Calculated properties

Task: estimate the r2SCAN result for KLaBaF6 (P3) (remark: doubtful).
Answer: directionally averaged hole effective mass (harmonic mean) 2.277 m0, polycrystalline shear modulus in the Voigt-Reuss-Hill approximation 28.14 GPa, polycrystalline Young's modulus (Hill) 73.43 GPa, stiffness matrix element C11 98.72 GPa and stiffness matrix element C12 49.32 GPa

Q: What does r2SCAN give for RbAuH2I4 (I222)?
A: The directionally averaged hole effective mass (harmonic mean) is 1.170 m0.

Task: estimate the PBEsol result for CaBi2S2O2 (Cm) (remark: doubtful).
Answer: directionally averaged hole effective mass (harmonic mean) 1.352 m0

Task: estimate the r2SCAN result for InAl2P2As (Imm2) (remark: doubtful).
Answer: directionally averaged hole effective mass (harmonic mean) 0.536 m0

Task: estimate the PBEsol result for In2PbICl5 (P1) (remark: doubtful).
Answer: directionally averaged hole effective mass (harmonic mean) 1.699 m0

Task: estimate the PBEsol result for Rb2Li2SeTe (P4mm).
Answer: directionally averaged hole effective mass (harmonic mean) 0.802 m0, polycrystalline shear modulus in the Voigt-Reuss-Hill approximation 12.71 GPa, polycrystalline Young's modulus (Hill) 31.87 GPa, stiffness matrix element C11 42.24 GPa and stiffness matrix element C12 9.36 GPa

Q: What does PBEsol give for ZnCdHg2S4 (I-4)?
A: The directionally averaged hole effective mass (harmonic mean) is 0.138 m0, the polycrystalline shear modulus in the Voigt-Reuss-Hill approximation is 20.09 GPa, the polycrystalline Young's modulus (Hill) is 54.63 GPa, the highest Gamma-point phonon wavenumber of the calculated cell is 300.9 cm^-1, the ΔE_mix vs. I-42d CdHgS2 and I-42d ZnHgS2 is 2.370 meV/atom and the Poisson's ratio from the Hill-averaged bulk and shear moduli is 0.359.

Q: What does r2SCAN+SOC give for Na2HgSiSe4 (I-42m)?
A: The directionally averaged hole effective mass (harmonic mean) is 0.943 m0.